DFT results

## orthorhombic yttrium manganite
r²SCAN+U results
elastic constant C44: 82.5 GPa
elastic constant C55: 80.0 GPa
elastic constant C66: 100 GPa

## barium silver silicide (BaAg₃Si₂) (C2/m)
r2SCAN meta-GGA results
calculated band gap: 0.00 eV

## yttrium silver tungsten oxide (YAgW₂O₈) (P2/c)
HSE06 hybrid DFT results
calculated lowest direct bandgap: 3.50 eV
calculated E_g^SOC: 3.25 eV
calculated E_g^dir (with SOC): 3.44 eV

## MgP3O9 (Cc)
r2SCAN meta-GGA results
shortest P–O distance: 1.47 Å
shortest Mg–O distance: 2.01 Å

## C₈H₆AgN₃O₂ (P2₁/c)
r²SCAN with spin–orbit coupling results
SOC-corrected r2SCAN band gap: 2.49 eV

## calcium yttrium sulfide (Ca₅Y₃S₈) (R3̄m)
r2SCAN meta-GGA results
shear elastic modulus: 50.5 GPa
modulus of elasticity: 123 GPa
Poisson ratio (ν): 0.22
density: 3.40 g/cm3
bulk modulus of elasticity: 74.2 GPa
universal anisotropy index A^U: 0.61

## scandium rhodium beryllium boride (Sc₂Rh₅BeB₂) (P4/mbm)
r2SCAN meta-GGA results
absorption cross section per unit volume of a small sphere in water from 400 to 700 nm: 13 μm²/μm³
absorption cross section per unit volume of a small sphere in water from 700 to 1350 nm: 5.5 μm²/μm³

## LuMnO3 (Pnma)
r²SCAN+U results
lutetium 5d occupation number per atom: 1.2
VBM-referenced center of mass of the occupied Lu 5d partial DOS: -4.55 eV
lutetium 4f occupation number per atom: 14
VBM-referenced center of mass of the occupied Lu 4f partial DOS: -3.53 eV
manganese 3d occupation number per atom: 4.9
VBM-referenced center of mass of the occupied Mn 3d partial DOS: -4.30 eV

## ordered CuInSe₁.₅S₀.₅ (C2)
HSE06 hybrid DFT results
calculated lowest direct bandgap: 0.88 eV
calculated E_g^SOC: 0.82 eV
calculated E_g^dir (with SOC): 0.82 eV
experiment: CuInSe1.5S0.5 (alloy, I-42d): band gap 1.0 eV (film, spray pyrolysis)

## neodymium uranium selenide (Nd₂USe₅) (Pnma)
r²SCAN+rVV10 results
mean atoms-in-molecules (AIM) basin volume for Nd: 19.6 Å3
mean atoms-in-molecules (AIM) basin volume for U: 20.0 Å3
mean atoms-in-molecules (AIM) basin volume for Se: 29.1 Å3

## thallium mercury uranium bromide (Tl₂HgUBr₆) (P1)
r²SCAN+U results
local magnetic moment on U: 1.97 μB

## TiTaMo4 (Cmmm)
r2SCAN meta-GGA results
spectral reflectance R(λ) at 450 nm: 60 %
spectral reflectance R(λ) at 550 nm: 57 %
spectral reflectance R(λ) at 633 nm: 58 %
spectral reflectance R(λ) at 650 nm: 59 %

## Hf₂Fe₅SiB₂ (P4/mbm)
r2SCAN meta-GGA results
hafnium 5d occupation number per atom: 3.1
barycentre of the filled part of the Hf 5d band referenced to the Fermi energy: -2.88 eV
iron 3d occupation number per atom: 6.9
barycentre of the filled part of the Fe 3d band referenced to the Fermi energy: -2.03 eV
silicon 3p occupation number per atom: 3.0
barycentre of the filled part of the Si 3p band referenced to the Fermi energy: -4.08 eV

## indium fluoride (R3̄c)
r2SCAN meta-GGA results
average net Bader charge per In atom: 2.25 e
average net Bader charge per F atom: -0.75 e

## Sn₂SiS₄ (P2₁/c)
r²SCAN+rVV10 results
B_0: 17 GPa

## Cr₆C₃N (C2/m)
r2SCAN meta-GGA results
bare plasma frequency ω_pl: 1.76 eV
RMS Fermi velocity: 1.48 ×10⁵ m/s
electrical resistivity times electron MFP: 26.1 ×10⁻¹⁶ Ω m²
plasma frequency along the direction where it is lowest: 1.61 eV
ħω_p (max): 1.86 eV
resistivity–mean free path product along the best axis: 23.0 ×10⁻¹⁶ Ω m²

## Hf4MnRu3 (P4/mmm)
r2SCAN meta-GGA results
ε_2^inter(3 eV): 20
ε_2^inter(5 eV): 14

## Rb2NaZnCl5 (Cmc21)
r²SCAN+rVV10 results
density-of-states mass of conduction electrons: 0.62 m0
effective density of states in the conduction band at 300 K: 1.2e+19 cm⁻³
energy difference between the first and second conduction bands: 0.31 eV
hole effective mass m_h*: 3.7 m0
m_h* (DOS): 5.9 m0
effective valence band density of states (300 K): 3.6e+20 cm⁻³

## ordered Mg₀.₅Zn₁.₅Rh (P2₁/m)
r2SCAN meta-GGA results
absorption cross section per unit volume of a small sphere in water from 400 to 700 nm: 20 μm²/μm³
absorption cross section per unit volume of a small sphere in water from 700 to 1350 nm: 5.5 μm²/μm³

## calcium iridium germanide (Ca₂Ir₂Ge) (C2/c)
r2SCAN meta-GGA results
remark: metallic, and in good metals electrons carry most of the heat
K/μ: 2.38
longitudinal sound velocity: 4.26 km s⁻¹
S-wave velocity V_S: 2.21 km s⁻¹
average speed of sound: 2.47 km s⁻¹
θ_Debye: 268 K
minimum phonon thermal conductivity: 0.64 W/mK

## AmO2(H2AsO4)2·H2O (C2/c)
r²SCAN+rVV10 results
electric field gradient (EFG) V_zz at arsenic nuclei: -5.05 ×10²¹ V/m²
arsenic electric field gradient (EFG) asymmetry parameter: 0.49
magnitude of e²qQ/h at the As site: 38.0 MHz
highest ν_NQR(As): 19.7 MHz

## cesium platinum vanadium sulfide (Cs₂PtVS₄) (Fddd)
r²SCAN+rVV10 shifted to the HSE06 gap results
calculated optical absorption onset relative to E_g: 0.19 eV
photon energy at which the direct absorption coefficient reaches 10 μm⁻¹: 1.14 eV
absorption coefficient at 589 nm from direct transitions: 4.2 per μm
ideal solar cell efficiency η (thickness L = 0.5 μm, direct absorption): 21.5 %

## C₁₄H₂₀Cl₂N₂Na₂O₇S₂ (C2)
r²SCAN+rVV10 results
ΔE(VB1–VB2): 0.00 eV

## Pb₈O₃(B₂O₅)(BO₃)₂ (Aea2)
r2SCAN meta-GGA results
hole eff. mass (a direction): 3.3 m0
b-axis hole effective mass: 4.0 m0
m*_h,∥c: 4.5 m0

## ordered Sr₀.₅Ca₁.₅PbTe₃ (C2/m)
r²SCAN+rVV10 results
volume: 33.7 A^3/atom

## chromium manganese silicide (Cr₂MnSi) (Immm)
r2SCAN meta-GGA results
magnitude of e²qQ/h at the Mn site: 29.0 MHz
highest ν_NQR(Mn): 7.96 MHz
electric field gradient (EFG) V_zz at silicon nuclei: -1.65 ×10²¹ V/m²
silicon electric field gradient (EFG) asymmetry parameter: 0.97

## RuRh₅Pt₂ intermetallic (I4/mmm)
r2SCAN meta-GGA results
B_0: 285 GPa

## Ac(HF)(BF4)2F (P21/m)
r2SCAN meta-GGA results
elastic constant C44: 20.0 GPa
elastic constant C55: 27.5 GPa
elastic constant C66: 13.0 GPa
elastic constant C15: -2.7 GPa
elastic constant C25: 6.0 GPa
elastic constant C35: 0.2 GPa

## MgIn₆Sn₅ intermetallic (Cmmm)
r2SCAN meta-GGA results
shortest Mg–Sn distance: 3.21 Å
shortest In–Sn distance: 3.24 Å
shortest Mg–In distance: 3.26 Å
d_NN(Sn–Sn): 3.29 Å

## Zr3C2Bi (P63/mmc)
r2SCAN meta-GGA results
absorption cross section per unit volume of a small sphere in water from 400 to 700 nm: 18 μm²/μm³
absorption cross section per unit volume of a small sphere in water from 700 to 1350 nm: 5.3 μm²/μm³

## ordered BaTe₀.₅Se₁.₅ (Immm)
r²SCAN+rVV10 results
volume: 33.2 A^3/atom

## MnPtCuGa intermetallic (F4̄3m)
r²SCAN with spin–orbit coupling results
spin part of the magnetisation: 0.86 T